First-principles data

Q: What does DD-PBE0 on HSE06 geometries give for beryllium at a substitutional site in diamond cubic Si (charge -1, spin 1/2, about C3v symmetry, nucleus: Si with 4 Si at 2.36 Å, 7.6 Å from the atom with the most spin, mean of 3 alike) (remark: probably depends on the cell's size; the isotropic part lacks core polarization)?
A: The isotropic ²⁹Si hyperfine parameter A_iso is -1.72 MHz and the anisotropic ²⁹Si hyperfine constant b (A∥ = a + 2b) is -1.33 MHz.